{"formula": "InScYN₃", "sg": "C2/m", "case": "ordered, space group C2/m, 71% unlike pairs", "xc": "PBEsol", "volume [Å³/atom]": 12.7}
{"formula": "NbRuSr₂O₆", "sg": "P4/mmm", "xc": "PBE", "formation energy [eV/atom]": -2.39}